Computed values

Compound; System; Theory; Remark; Result
amorphous In-Ga-Zn oxide (In:Ga:Zn = 1:4:1); O atom (bonded to 2 Ga and 1 Zn at 1.84 to 2.03 Å), defect-free, quenched sample 8; HSE06 on r²SCAN geometries; "such values missed their lab check; a learned potential made the glass"; electric quadrupole coupling constant C_Q of the O-17 nucleus 3.84 MHz
In-Zn-O in the amorphous phase (In:Zn at. ratio 2:1); O atom (bonded to 4 In at 2.18 to 2.23 Å), pristine, quenched model 3; r2SCAN; "such values missed their lab check; a learned potential made the glass"; "electric quadrupole coupling constant C_Q of the O-17 nucleus -1.71 MHz; EFG tensor asymmetry 0.60"
Ga-Zn-O in the amorphous phase (Ga:Zn at. ratio 1:5); "O atom (bonded to 1 Ga and 3 Zn; 3.87 Å from the defect) at an O vacancy (charge 0; the missing O was bonded to 1 Ga and 3 Zn; nearest metals Ga at 1.5 Å, Zn at 1.6 Å, Zn at 2.7 Å, Zn at 2.8 Å and Zn at 3.1 Å)"; LAK on r²SCAN geometries; "such values missed their lab check; a learned potential made the glass"; electric quadrupole coupling constant C_Q of the O-17 nucleus 2.72 MHz
amorphous phase of In-Ga-Zn-O with 2:3:1 cation stoichiometry; "O atom (bonded to 3 In and 1 Ga; 3.14 Å from the defect) at interstitial H (charge -1; as a hydroxyl; nearest metals Ga at 2.4 Å, Zn at 2.6 Å, In at 2.8 Å, Ga at 3.0 Å and Ga at 3.1 Å)"; r2SCAN; "such values missed their lab check; a learned potential made the glass; metals trap two of the electrons, and in HSE06 such forms are almost never as stable as charge +1; includes a lasting rearrangement of the glass"; "electric quadrupole coupling constant C_Q of the O-17 nucleus 1.47 MHz; EFG tensor asymmetry 0.52"
amorphous phase of In-Ga-Zn-O with 3:2:1 cation stoichiometry; "O atom (bonded to 2 In and 1 Ga; 3.36 Å from the defect) at an O vacancy holding two H (charge 0; as two H on metals; the missing O was bonded to 2 In, 1 Ga and 1 Zn; nearest metals Zn at 1.7 Å, Ga at 2.0 Å, In at 2.8 Å, In at 2.8 Å and In at 3.2 Å)"; LAK on r²SCAN geometries; "such values missed their lab check; a learned potential made the glass; includes a lasting rearrangement of the glass"; electric quadrupole coupling constant C_Q of the O-17 nucleus 4.11 MHz
In-Ga-O in the amorphous phase (In:Ga at. ratio 2:1); "O atom (bonded to 3 In and 1 Ga; 2.51 Å from the defect) at an O vacancy holding one H (charge +1; as H on metal; the missing O was bonded to 3 In and 1 Ga; nearest metals In at 2.2 Å, In at 2.2 Å, In at 2.2 Å, Ga at 2.3 Å and Ga at 4.0 Å)"; HSE06 on r²SCAN geometries; "such values missed their lab check; a learned potential made the glass"; electric quadrupole coupling constant C_Q of the O-17 nucleus 3.24 MHz
Ga-Zn-O in the amorphous phase (Ga:Zn at. ratio 1:2); "O atom (bonded to 2 Ga and 1 Zn; 2.82 Å from the defect) at interstitial H (charge -1; as H on metal; nearest metals Zn at 1.7 Å, Ga at 1.7 Å, Ga at 2.7 Å, Zn at 2.8 Å and Zn at 3.1 Å)"; r2SCAN; "such values missed their lab check; a learned potential made the glass; usually not the lowest form at this charge"; "electric quadrupole coupling constant C_Q of the O-17 nucleus 3.19 MHz; EFG tensor asymmetry 0.35"
amorphous phase of In-Ga-Zn-O with 2:1:3 cation stoichiometry; "O atom (bonded to 2 In, 1 Ga and 1 Zn; 2.83 Å from the defect) at interstitial H (charge +1; as a hydroxyl; nearest metals Ga at 2.5 Å, In at 2.5 Å, Ga at 2.8 Å, Zn at 2.9 Å and In at 2.9 Å)"; HSE06 on r²SCAN geometries; "such values missed their lab check; a learned potential made the glass; the sign means little, as η is near 1"; electric quadrupole coupling constant C_Q of the O-17 nucleus 2.94 MHz
amorphous In-Ga oxide (In:Ga = 1:2); O atom (bonded to 4 In at 2.13 to 2.34 Å), defect-free, quenched sample 6; r2SCAN; "such values missed their lab check; a learned potential made the glass"; "electric quadrupole coupling constant C_Q of the O-17 nucleus -3.05 MHz; EFG tensor asymmetry 0.82"
Ga-Zn-O in the amorphous phase (Ga:Zn at. ratio 1:1); "O atom (bonded to 3 Zn; 3.81 Å from the defect) at an O vacancy holding two H (charge +2; as one H on metal and a hydroxyl; the missing O was bonded to 2 Ga and 1 Zn; nearest metals Ga at 1.8 Å, Zn at 2.2 Å, Ga at 2.9 Å, Zn at 3.1 Å and Ga at 3.2 Å)"; r2SCAN; "such values missed their lab check; a learned potential made the glass"; "electric quadrupole coupling constant C_Q of the O-17 nucleus 3.23 MHz; EFG tensor asymmetry 0.84"
amorphous phase of In-Ga-Zn-O with 1:3:6 cation stoichiometry; "O atom (bonded to 1 Ga and 2 Zn; 3.81 Å from the defect) at an O vacancy holding one H (charge +1; as H on metal; the missing O was bonded to 2 Ga and 2 Zn; nearest metals Zn at 1.8 Å, Ga at 1.9 Å, Ga at 2.4 Å, Zn at 2.4 Å and Ga at 3.5 Å)"; HSE06 on r²SCAN geometries; "such values missed their lab check; a learned potential made the glass"; electric quadrupole coupling constant C_Q of the O-17 nucleus 4.70 MHz
amorphous Ga2O3; "O atom (bonded to 3 Ga; 3.03 Å from the defect) at an O vacancy holding two H (charge +2; as one H on metal and a hydroxyl; the missing O was bonded to 3 Ga; nearest metals Ga at 1.8 Å, Ga at 1.8 Å, Ga at 2.3 Å, Ga at 2.9 Å and Ga at 3.3 Å)"; LAK on r²SCAN geometries; "such values missed their lab check; a learned potential made the glass"; electric quadrupole coupling constant C_Q of the O-17 nucleus 5.22 MHz
Ga-Zn-O in the amorphous phase (Ga:Zn at. ratio 2:1); O atom (bonded to 2 Ga and 1 Zn at 1.81 to 2.00 Å), pristine, quenched model 6; r2SCAN; "such values missed their lab check; a learned potential made the glass"; "electric quadrupole coupling constant C_Q of the O-17 nucleus 4.74 MHz; EFG tensor asymmetry 0.89"
amorphous Ga-Zn oxide (Ga:Zn = 5:1); "O atom (bonded to 3 Ga; 2.72 Å from the defect) at an O vacancy holding two H (charge 0; as two H on metals; the missing O was bonded to 3 Ga; nearest metals Ga at 1.7 Å, Ga at 1.9 Å, Ga at 2.1 Å, Zn at 2.9 Å and Ga at 3.0 Å)"; r2SCAN; "such values missed their lab check; a learned potential made the glass"; "electric quadrupole coupling constant C_Q of the O-17 nucleus 4.16 MHz; EFG tensor asymmetry 0.66"
In-Ga-O in the amorphous phase (In:Ga at. ratio 1:5); "O atom (neighbours Ga at 1.90 Å (which has 4 O), Ga at 1.91 Å (4 O), In at 2.12 Å (5 O); 2.14 Å from the defect) at an O vacancy holding one H (charge +1; as H on metal; the missing O was bonded to 1 In and 2 Ga; nearest metals Ga at 1.7 Å, Ga at 1.8 Å, In at 2.6 Å, Ga at 3.3 Å and In at 3.7 Å)"; r2SCAN; "such values missed their lab check; a learned potential made the glass"; "electric quadrupole coupling constant C_Q of the O-17 nucleus 6.83 MHz; EFG tensor asymmetry 0.28"
amorphous phase of In-Ga-Zn-O with 1:2:1 cation stoichiometry; "O atom (bonded to 3 Ga; 3.06 Å from the defect) at an O vacancy holding one H (charge -1; as H on metal; the missing O was bonded to 1 In and 2 Ga; nearest metals Ga at 1.7 Å, Ga at 2.1 Å, Ga at 2.5 Å, In at 3.2 Å and In at 3.4 Å)"; LAK on r²SCAN geometries; "such values missed their lab check; a learned potential made the glass; metals trap two of the electrons, and in HSE06 such forms are almost never as stable as charge +1; includes a lasting rearrangement of the glass"; electric quadrupole coupling constant C_Q of the O-17 nucleus 5.54 MHz
In-Zn-O in the amorphous phase (In:Zn at. ratio 5:1); O atom (bonded to 2 In and 1 Zn at 1.93 to 2.10 Å), pristine, quenched model 7; r2SCAN; "such values missed their lab check; a learned potential made the glass"; "electric quadrupole coupling constant C_Q of the O-17 nucleus 4.56 MHz; EFG tensor asymmetry 0.64"
In-Ga-O in the amorphous phase (In:Ga at. ratio 1:1); "O atom (bonded to 2 In and 2 Ga; 2.63 Å from the defect) at an O vacancy holding one H (charge +1; as H on metal; the missing O was bonded to 3 Ga; nearest metals Ga at 1.7 Å, Ga at 2.0 Å, Ga at 2.3 Å, Ga at 3.3 Å and In at 3.5 Å)"; r2SCAN; "such values missed their lab check; a learned potential made the glass"; "electric quadrupole coupling constant C_Q of the O-17 nucleus 2.88 MHz; EFG tensor asymmetry 0.02"
amorphous phase of In-Ga-Zn-O with 5:1:3 cation stoichiometry; "O atom (bonded to 3 In; 3.35 Å from the defect) at interstitial H (charge +1; as a hydroxyl; nearest metals In at 2.5 Å, In at 2.6 Å, Zn at 2.6 Å, In at 2.7 Å and Zn at 2.7 Å)"; HSE06 on r²SCAN geometries; "such values missed their lab check; a learned potential made the glass"; electric quadrupole coupling constant C_Q of the O-17 nucleus 4.87 MHz
amorphous In-Ga oxide (In:Ga = 3:1); "O atom (bonded to 3 In and 1 Ga; 3.62 Å from the defect) at interstitial H (charge -1; as H on metal; nearest metals In at 1.7 Å, In at 2.1 Å, In at 2.9 Å, Ga at 3.0 Å and In at 3.6 Å)"; HSE06 on r²SCAN geometries; "such values missed their lab check; a learned potential made the glass; usually not the lowest form at this charge; includes a lasting rearrangement of the glass"; electric quadrupole coupling constant C_Q of the O-17 nucleus 2.87 MHz
In-Zn-O in the amorphous phase (In:Zn at. ratio 1:2); "O atom (bonded to 1 In and 3 Zn; 2.58 Å from the defect) at an O vacancy (charge 0; the missing O was bonded to 4 Zn; nearest metals Zn at 1.4 Å, Zn at 1.6 Å, Zn at 1.7 Å, Zn at 2.3 Å and Zn at 3.1 Å)"; LAK on r²SCAN geometries; "such values missed their lab check; a learned potential made the glass"; electric quadrupole coupling constant C_Q of the O-17 nucleus -3.74 MHz
amorphous phase of In-Ga-Zn-O with 4:1:1 cation stoichiometry; O atom (bonded to 2 In and 1 Ga at 1.79 to 2.20 Å), pristine, quenched model 7; HSE06 on r²SCAN geometries; "such values missed their lab check; a learned potential made the glass"; electric quadrupole coupling constant C_Q of the O-17 nucleus 3.91 MHz